First-principles data

epsilon1-Cu3Ge in Pmmn | r2SCAN meta-GGA | density ρ: 8.84 g/cm^3 | decomposition energy (negative if stable): 15 meV per atom | cohesive energy per atom: 3.88 eV atom⁻¹ | electronic DOS g(E$_F$): 0.26 per eV per atom
Au$_2$SbO$_3$ in Pmmm, orthorhombic | r2SCAN+rVV10 | computed bandgap energy: 0.0 eV
Ca$_{38}$Mn$_7$Bi$_{15}$N$_{15}$ in P4/mmm, tetragonal | r2SCAN+rVV10 | computed minimum vertical gap between the valence and conduction bands: 0.25 eV
Co$_4$AgZn$_5$ in C222$_1$, orthorhombic | DFT (PBEsol) | mean atomic volume: 12 Å³/atom
LiGaSiSe4 in Pc, (10-1) surface | r2SCAN meta-GGA (remark: may be polar) | surface formation energy: 0.5 J/m^2
SbS$_2$F$_6$ in P-1, triclinic | r2SCAN+rVV10 | ΔH$_f$: -1.9 eV atom⁻¹
PtTiF$_4$ in P4/nmm, tetragonal | r2SCAN+U (remark: the magnetic order is undecided) | net spin moment: 0.1 μ_B/atom
CaCuO$_2$ in C2/m, monoclinic | HSE06 hybrid DFT | computed minimum vertical gap between the valence and conduction bands: 3.07 eV | density ρ: 4.78 g/cm^3